A surface Zr atom (bonded to 6 O, and to N of the adsorbate; 0.9 Å below the adsorbate-free surface's top heavy atom; one of 2 alike) beside intact adsorbed Sn(NMe2)4 on bare, unpassivated (-111) surface of the monoclinic polymorph of ZrO2 (coverage 0.75 × 10¹⁴ cm⁻²) was studied in r²SCAN ΔSCF on r²SCAN+rVV10 geometries (remark: its lab check passed, but had no case like this; less sure for a transition metal in a compound), where its Zr 3d5/2 initial-state shift vs. the substrate line equals -0.25 eV.